The (110) face of LiF (lithium fluoride) (10.1 Å thick film) was studied in LDA (VWN) (remark: doubtful: it includes the strain energy of another functional's geometry), where its surface formation energy equals 1.0 J m-2. Experimentally, LiF (Fm-3m) has a surface energy of 0.34 J/m² (single crystal, solid-vapour).